Calculated properties

Formula  Symmetry  System  Method  Remark  Vacuum work function [eV]
AgIn(10-10) surface  P6/mmm  film 8.2 angstroms in thickness  HSE06  doubtful  4.0
FeLaSi3(100) surface  I4mm  film 8.3 angstroms in thickness  LDA  -  4.1